r²SCAN with the RPA's correction predicts that a neutral Pt vacancy in Pt7Ag [Fm-3m] has a RPA-corrected platinum vacancy formation energy of 1.26 eV.

r²SCAN with the RPA's correction gives a neutral Pt monovacancy (V(Pt)) in Pd₂Pt₃Sr [P6/mmm, hexagonal] a RPA-corrected platinum vacancy formation energy of 2.05 eV.

r²SCAN with the RPA's correction gives a neutral Pt monovacancy (V(Pt)) in L12 AgPt₃ a RPA-corrected platinum vacancy formation energy of 1.27 eV.

r²SCAN with the RPA's correction gives a neutral Pt vacancy in Li2CaPt3 [P6/mmm] a RPA-corrected platinum vacancy formation energy of 1.98 eV.

r²SCAN with the RPA's correction predicts that a neutral Pt monovacancy (V(Pt)) in PbPt₅Si [P4/mmm, tetragonal] has a RPA-corrected platinum vacancy formation energy of 0.50 eV.